PET-OMat-S (machine-learned potential) predicts that VN (No. 194) (under biaxial strain of -3% in the (0001) plane) (remark: without LO-TO splitting) has a highest zone-center phonon of 680 cm⁻¹.

DFT-LDA predicts that Ru3PtPdNi (Pmm2) (+2% biaxial strain in the (001) plane) has a calculated band gap of 0.0 eV.

DFT (PBEsol) predicts that ZrRu2N3 (Immm) has a formation energy of -0.3 eV per atom.

vdW-DF-C09 predicts that ZnMgSSe (No. 156) (uniaxial strain ε = -0.8% along [0001]) has a calculated smallest direct gap of 2.092 eV.